Q: What does r2SCAN give for Sr3AgAl3 (C2/m)?
A: The width of the photon-energy range with hyperbolic dispersion is 0.00 eV and the mean imaginary part of the interband dielectric function from 800 to 2500 nm is 28.

Q: What does r2SCAN give for LaCo3CuC (P6/mmm)?
A: The magnetic moment is 0.05 Bohr magnetons per atom.